First-principles data

DFT (r2SCAN) run on Cu7S4 [Pnma], (010) slab finished: specific surface energy = 0.41 J/m2
DFT (r2SCAN) run on V4GaGeC2 [P-6m2] finished: density = 6.54 g/cc, decomposition energy (negative if stable) = 2 meV per atom, cohesion energy = 5.64 eV per atom, Fermi-level density of states = 0.43 per eV per atom
Ziman's formula (on r²SCAN's electron-phonon coupling, with PBEsol's spin-orbit correction) run on Zr2TaGe2 [P4/mbm] finished: temperature coefficient of the phonon-limited resistivity at 300 K = 0.367 % per K
DFT (r2SCAN) run on NiTaO4 [I41md] finished: cell volume per atom = 10.6 Å³/atom
DFT (r2SCAN) run on Cd5Se4S [I-4] finished: net magnetic moment μ = 0.00 μ_B/atom
r²SCAN+rVV10 run on SrAg2GeS4 [I222] finished: net magnetic moment μ = 0.00 μ_B/atom
DFT (r2SCAN) run on Sr2P [R-3m] finished: cell volume per atom = 41.6 Å³/atom
DFT (r2SCAN) run on Ta2NiRh5 [Pbam] finished: cell volume per atom = 14.1 Å³/atom
DFT (r2SCAN) run on Sc3SnN2 [P63/mmc], (10-10) slab finished: specific surface energy = 1.35 J/m2
DFT (r2SCAN) run on BaZn [Pm-3m] finished: formation energy per atom = -0.16 eV per atom
r²SCAN, with independent particles run on La4Fe3IrSi4 [P-4m2] finished: thin-film extinction coefficient (k) at λ = 365 nm = 2.31, film refractive index at 365 nm = 2.64
strained cells' stresses (r²SCAN+rVV10) run on Zn3Al2Te6 [C2], temperature: 900, bands: hse06, carriers: electrons, doping: 19 finished: longitudinal elastic modulus (AMSET input) = 73 GPa